{"formula": "CdZn3S2Se2", "sg": "P3m1, trigonal", "xc": "HSE06 hybrid DFT", "calculated energy band gap [eV]": 2.27}